compound	space group	system	theory	remark	result
Zn$_7$Ni	Fm-3m	-	DFT (LDA)	-	V/N 12 Å3/atom
AlN	R3m	-	MVS	-	m$_e$* 0.46 m_0
CO$_2$	Pbcn	-	HSE06+D3	-	softest optical mode frequency at q = 0 (negative if unstable) 22.58 1/cm
Ti$_2$NbSb	P4/mmm	-	MS-B86bl	-	V/N 18 Å3/atom
Co$_2$RhNi$_2$Al$_5$	P4mm	-	DFT-r2SCAN	doubtful	V/N 12 Å3/atom
LaBiO$_3$	C2/m	-	WC	-	reciprocal of the direction-averaged inverse hole effective mass 3.147 m_0
ordered ZnSi$_{0.25}$Ge$_{0.75}$O$_3$	Cm	under biaxial strain of +3% in the (010) plane	DFT-HSE06	-	first-shell Zn bond distance (max.) 1.981 Å; lattice strain Δd/d$_0$ of the (010) planes -0.259 %
ZrTa$_2$C	Cmmm	-	MACE-MPA-0 (machine-learned potential)	without LO-TO splitting	highest-frequency Γ mode without LO–TO splitting 440 1/cm
WV$_3$S$_4$Se$_2$Te$_2$	P3m1	-	rev-vdW-DF2	-	V/N 20 Å3/atom
Ag$_3$BiSe$_4$	I-42m	-	DFT-PBEsol	-	V/N 27 Å3/atom
Cr$_3$AgO$_8$	C2/m	-	DFT-HSE06	-	maximum spin magnetic moment on a single atom 2.750 μ_B
WMo$_2$CrC$_4$	Amm2	-	DFT-HSE06	-	calculated band gap E$_g$ 0.0 eV
ZnNi$_5$	Cmmm	-	PET-OMat-S (machine-learned potential)	-	V/N 11 Å3/atom
Na$_5$PO$_4$Te	P4/nmm	with the lattice vectors of Ag$_5$PO$_4$Te	HSEsol+SOC	-	calculated direct band gap 4.131 eV
ordered W$_{0.5}$Mo$_{0.5}$S$_{0.5}$Se$_{1.5}$	Pm	under uniaxial strain of +0.8% in the [010] direction	rev-vdW-DF2	doubtful	m$_e$* 0.68 m_0
SrPdO$_3$	P6$_3$/mmc	-	BEEF-vdW	-	m$_e$* 1.10 m_0
HgGaTe2	I4/mcm	-	DFT-r2SCAN	-	V/N 29 Å3/atom
BaK2O4Pt	I-4m2	-2% isotropic strain within the (001) plane	DFT-r2SCAN	-	cell parameter a 6.174 Å; unit-cell parameter c 7.099 Å; calculated density 5.824 g/cm³; average nearest-neighbor distance 2.210 Å; shortest K nearest-neighbour distance 2.450 Å; first-shell K bond distance (max.) 2.826 Å
K$_3$MnCl$_5$	I4/mcm	alternating spin-up and spin-down (101) planes	DFT-HSE06	-	calculated band gap E$_g$ 5.6 eV
Rb$_2$LiCdF$_6$	Fm-3m	under biaxial strain of -1% in the (001) plane	OFR2	-	N(E) within ~0.2 eV of E$_F$ 0.735 states/eV per atom
Sr2UNiO6	Fm-3m	-	HSE12s	-	calculated band gap E$_g$ 3.8 eV
SrTiH$_4$	R-3m	-	DFT-r2SCAN	without LO-TO splitting	highest-frequency Γ mode without LO–TO splitting 1505 1/cm
Sn$_5$Se$_5$S	Cm	-	WC	-	N(E) within ~0.4 eV of E$_F$ 0.395 states/eV per atom
Nb2Ru7Co	P3m1	-	PET-OMat-S (machine-learned potential)	-	elastic stiffness coefficient c$_{44}$ 78.26 GPa; Poisson's ratio from the Hill-averaged bulk and shear moduli 0.316; polycrystalline longitudinal sound velocity 5.833 km/s; transverse elastic wave velocity in the polycrystal 3.026 km/s; Debye temperature derived from elastic moduli 414.6 K
SnSi$_5$	P3m1	-	GFN1-xTB (tight binding)	-	B$_0$ 73 GPa
CoNi	P4/nmm	-	DFT-PBEsol	-	atomic orbital magnetic moment (most magnetic element) 0.070 μ_B
Ca$_2$CoRh$_3$	R-3m	-	PET-OMat-S (machine-learned potential)	-	elastic stiffness coefficient c$_{44}$ 32.48 GPa; Poisson's ratio from the Hill-averaged bulk and shear moduli 0.318; polycrystalline longitudinal sound velocity 4.822 km/s; transverse elastic wave velocity in the polycrystal 2.490 km/s; Debye temperature derived from elastic moduli 320.3 K
Hf$_3$ScP$_4$	P3m1	-	DFT (LDA)	doubtful: it includes the strain energy of another functional's geometry	ΔH$_f$ -1.4 eV atom⁻¹
MnCo$_3$Pd	Imm2	under biaxial strain of -3.6% in the (010) plane	DFT-PBEsol	doubtful	calculated band gap E$_g$ 0.0 eV
SnPtS$_4$	P2/m	-	DFT-HSE06	doubtful: it includes the strain energy of another functional's geometry	ΔH$_f$ -0.5 eV atom⁻¹
FeCo$_2$Ge	P4/mmm	under biaxial strain of -0.8% in the (001) plane	MACE-MPA-0 (machine-learned potential)	-	V/N 12 Å3/atom
Ga$_3$SbN$_2$As$_2$	Pm	with the lattice vectors of Ga$_3$AlN$_2$As$_2$	DFT-PBEsol	-	calculated band gap E$_g$ 0.0 eV